DFT results

Compound; Case; Theory; Remark; Core-level Pt 4f7/2 binding-energy shift (relative to Pt bonded to 8 C in gaseous Pt(MeCp)Me3, after adding the adsorbate-free surface's work function) [eV]; Final-state (screening) part of the Pt 4f7/2 shift (relative to Pt bonded to 8 C in gaseous Pt(MeCp)Me3, after adding the adsorbate-free surface's work function) [eV]
clean Ir(111) surface; Pt atom (bonded to 6 C) of intact adsorbed Pt(MeCp)Me3, surface coverage 0.98 nm⁻²; r2SCAN ΔSCF on r2SCAN+rVV10 geometries; "not checked against measurements; a charge-transfer final state, so the main line may lie higher; less sure for a transition metal in a compound"; -0.12; -2.41